Computed values

Within RPBE//rev-vdW-DF2, the surface reaction Si3H8* → SiH3SiH2SiH2* + H* on silicon-terminated tetragonal WSi2(112) precovered with 9.6 CO/nm² (1.24 nm² cell) (remark: the layer has a lower arrangement that the search missed; the surface itself rearranges; counts from the reactant's rearranged layer; the top may be too high, as its layer is in a higher form than the reactant's; the search may have missed a lower arrangement of the layer; may include a further rebuilding of the surface; the layer is metastable; only an estimate, as no saddle converged; it binds differently on the clean surface) is found to have a transition-state energy relative to that on the clean surface, both referenced to the gas phase of 1.22 eV. Within rev-vdW-DF2, the reaction CH3OH* → CH3O* + H* on Ru(0001) precovered with 1.3 (Cp) per nm² (1.59 nm² cell) (remark: this method missed its lab check on clean surfaces' barriers; the clean surface's cell may differ in width) is found to have a transition-state energy relative to that on the clean surface, both referenced to the gas phase of -0.04 eV. Within optB88-vdW//rev-vdW-DF2, the reaction SiH3CH3* → SiH2CH3* + H* on Co/Si-terminated CoSi(100) precovered with 1.3 iPr-amd per nm² (1.56 nm² cell, iPr-amd: N,N'-diisopropylacetamidinate) (remark: the same calculation in rev-vdW-DF2 missed its lab check on clean surfaces' barriers; the clean surface's cell may differ in width) is found to have a transition-state energy relative to that on the clean surface, both referenced to the gas phase of 0.03 eV. the surface reaction MoF6(ads) + Al(ads) → MoF5(ads) + AlF(ads) on Mo(321) bearing 5.4 preadsorbed Al per nm² (1.11 nm² cell) was studied in r2SCAN+rVV10//rev-vdW-DF2 (remark: the same calculation in rev-vdW-DF2 missed its lab check on clean surfaces' barriers; the clean surface's value is doubtful; further bonds break past the saddle), where its transition-state energy relative to that on the clean surface, both referenced to the gas phase equals 0.81 eV. the Si2H6* → SiH3SiH2* + H* elementary reaction on Si-terminated PtSi ((011) facet, axes b < a < c) with an Si precoverage of 15.8 per nm² (1.58 nm² cell) was studied in r2SCAN+rVV10//rev-vdW-DF2 (remark: the same calculation in rev-vdW-DF2 missed its lab check on clean surfaces' barriers; the search may have missed a lower arrangement of the layer; the clean surface was searched harder than the layer), where its transition-state energy relative to that on the clean surface, both referenced to the gas phase equals 0.43 eV. the reaction Rh(acac)(CO)2* → Rh(acac)(CO)* + CO* on Rh(211) precovered with 7.3 CO per nm² (1.78 nm² cell, acac: acetylacetonate) was studied in optB88-vdW//rev-vdW-DF2 (remark: the same calculation in rev-vdW-DF2 missed its lab check on clean surfaces' barriers; it binds differently on the clean surface), where its transition-state energy relative to that on the clean surface, both referenced to the gas phase equals 1.79 eV. SiH3N(CH3)2* → SiH2N(CH3)2* + H* on Cl-precovered, Si-terminated NiSi2(111) (8.7 Cl/nm²) (1.15 nm² cell) was studied in rev-vdW-DF2 (remark: this method missed its lab check on clean surfaces' barriers; the surface itself rearranges; the layer rearranges into a higher form than its reference, and a lower one may exist; it binds differently on the clean surface), where its transition-state energy relative to that on the clean surface, both referenced to the gas phase equals 1.61 eV. Within r2SCAN+rVV10//rev-vdW-DF2, the reaction TaI5* → TaI4* + I* on Al-terminated Al3Ta(110) precovered with 5.0 C2H5 per nm² (1.4 nm² cell) (remark: the same calculation in rev-vdW-DF2 missed its lab check on clean surfaces' barriers; the layer rearranges into a higher form than its reference, and a lower one may exist; it binds differently on the clean surface) is found to have a transition-state energy relative to that on the clean surface, both referenced to the gas phase of 2.09 eV. the surface reaction MoO2Br2* → MoO2Br* + Br* on silicon-terminated tetragonal MoSi2(112) precovered with 4.0 N(CH3)2/nm² (1.24 nm² cell) was studied in rev-vdW-DF2 (remark: this method missed its lab check on clean surfaces' barriers; the saddle has no imaginary mode on a rigid slab; the surface itself rearranges), where its transition-state energy relative to that on the clean surface, both referenced to the gas phase equals 0.66 eV. Within optB88-vdW//rev-vdW-DF2, the reaction ScCp2Cl* → ScCpCl* + (Cp)* on Al/Sc-terminated Al3Sc(111) precovered with 15.3 Al per nm² (2.03 nm² cell) (remark: the same calculation in rev-vdW-DF2 missed its lab check on clean surfaces' barriers; the surface itself rearranges; the layer rearranges into a higher form than its reference, and a lower one may exist; only an estimate, as no saddle converged; it binds differently on the clean surface; DFT didn't follow the whole path; the clean surface's value is doubtful) is found to have a transition-state energy relative to that on the clean surface, both referenced to the gas phase of 0.52 eV. the reaction Ir(C2H4)2(acac)* → Ir(C2H4)2* + acac* on Ir(111) precovered with 5.0 C2H5 per nm² (1.61 nm² cell, acac: acetylacetonate) was studied in r2SCAN+rVV10//rev-vdW-DF2 (remark: the same calculation in rev-vdW-DF2 missed its lab check on clean surfaces' barriers; the barrier may be too high, as the path starts above the reactants' lowest state; DFT didn't follow the whole path; it binds differently on the clean surface), where its transition-state energy relative to that on the clean surface, both referenced to the gas phase equals 4.24 eV. Within rev-vdW-DF2, the reaction Ni(CH2CHCH2)(Cp)* → Ni(CH2CHCH2)* + (Cp)* on Ni/Si-terminated NiSi(111) precovered with 4.3 I per nm² (1.16 nm² cell) (remark: this method missed its lab check on clean surfaces' barriers; the layer rearranges into a higher form than its reference, and a lower one may exist; the clean surface was searched harder than the layer; DFT didn't follow the whole path; it binds differently on the clean surface; the clean surface's value is doubtful) is found to have a transition-state energy relative to that on the clean surface, both referenced to the gas phase of 1.39 eV.